| compound | symmetry | functional | remark | net magnetic moment μ [μB per atom] |
|---|---|---|---|---|
| magnesium nickel oxide Mg2NiO3 | P63/mmc | r2SCAN+U | - | 0.0 |
| K6Mg3As4S16 | I-43d | HSE06 | - | 0.0 |
| magnesium nickel oxide Mg2Ni3O5 | P21/m | r2SCAN+U | - | 0.0 |
| potassium bismuth titanium oxide KBiTi2O6 | Pma2 | MS2 | - | 0.0 |
| titanium niobium oxide Ti2Nb7O9 | P4/mmm | r2SCAN+U | - | 0.0 |
| GeSiTe3 | P-3 | r2SCAN+rVV10 | - | 0.0 |
| SrDy2O4 | Pnma | r2SCAN | 4f moments left out | 0.0 |
| Pd2Cu3 | P4/m | r2SCAN | - | 0.0 |